Calculated properties

MS2 run on trigonal LaYGa2Si2 [P-3m1, #164], lattice parameters set to LaYGa2Al2 values finished: computed band-gap energy = 0.0 eV
SCAN run on monoclinic Li2Al2Te3Se [C2, #5] finished: computed band-gap energy = 2.8 eV
B1WC run on monoclinic IrSiS [P21/c, #14] finished: computed band-gap energy = 2.0 eV
hybrid DFT (HSE06) run on tetragonal NaCuC2 [P4/mmm, #123], biaxial ε_∥ = +1%, (110) plane finished: computed band-gap energy = 2.1 eV
DD-r²SCANH run on cubic ordered Ge0.5Si2.5N4 [F-43m, #216], at a pressure of 4 GPa finished: computed band-gap energy = 5.5 eV
hybrid DFT (HSE06) run on tetragonal CsNaOsO4 [I-4, #82], biaxial ε_∥ = -1.5%, (100) plane finished: computed band-gap energy = 2.6 eV
PBEsol+U run on monoclinic CsRbLi2BrCl3 [Cm, #8] finished: computed band-gap energy = 4.4 eV
DD-r²SCANH run on Na2PdH6 [Fm-3m] finished: computed band-gap energy = 5.1 eV